Computed values

HSE06 gives TiZn2Si (P4/mmm) a C13 of 66.92 GPa, a C33 of 219.3 GPa, a C44 of 84.68 GPa, a polycrystalline Poisson's ratio ν (Hill average) of 0.232, a longitudinal wave velocity of the polycrystalline aggregate of 6.188 km s⁻¹ and a shear sound speed (polycrystalline) of 3.656 km s⁻¹.
HSE06 gives AlB3P3As (Pm) (remark: doubtful: it includes the strain energy of another functional's geometry) an E_form of -0.22 eV per atom.
GGA-PBEsol gives Co2Ni4AlGe5 (I4/mmm) a N(E) within ~0.4 eV of E_F of 0.554 states/eV per atom, a spin polarisation near the Fermi level of -15.30 %, a G_VRH of 26.70 GPa, an aggregate Young's modulus Y (VRH) of 75.98 GPa, a C11 of 212.1 GPa and a C12 of 136.7 GPa.
vdW-DF-cx predicts that PbSi7C8 (R3m) (remark: doubtful: it includes the strain energy of another functional's geometry) has an E_form of 0.09 eV per atom.
HSE06 gives ordered Cd0.25Zn0.75Se0.75Te0.25 (Cm) a unit-cell edge length a of 15.57 Å, a unit-cell edge length b of 4.163 Å, a c of 7.249 Å, a crystallographic density D_x of 5.372 g/cc, a nearest-neighbor distance averaged over all atoms of 2.535 Å and a lattice parameter β (conventional cell) of 117.7 °.
evGW0@r2SCAN gives ordered Sc0.2Ga0.4Al0.4N (R3m) (+1% (0001) biaxial strain) a theoretical E_gap of 3.90 eV.
GGA-PBEsol predicts that Cs3AuCl2 (I4/mmm) has a theoretical minimum direct energy gap of 2.556 eV.
r²SCAN gives Hf3SnO8 (I-42m) (+2.4% biaxial strain in the (001) plane) (remark: doubtful: the result may have an error that comes from the set-up or the analysis) a maximum distance from Hf to its first-shell neighbors of 2.266 Å.
SCAN0 gives TaLiNaCsS4 (I-4) a theoretical E_gap of 4.53 eV.
r2SCAN-L predicts that Nb2HfSi2C5 (R3m) has a N(E) within ~0.2 eV of E_F of 0.371 states/eV per atom.
GGA-PBEsol predicts that PbTlTeCl (R3m) has a hole effective mass (harmonic mean over directions) of 0.258 m0, a G_VRH of 10.43 GPa, an aggregate Young's modulus Y (VRH) of 27.94 GPa, a C11 of 42.51 GPa and a C12 of 22.29 GPa.
HSE12s gives AgPt2Mo (P4/mmm) a N(E) within ~0.2 eV of E_F of 0.414 states/eV per atom, an average Fermi velocity of 6.441 10⁵ m/s, a G_VRH of 90.30 GPa, an aggregate Young's modulus Y (VRH) of 235.5 GPa, a C11 of 375.7 GPa and a C12 of 95.73 GPa.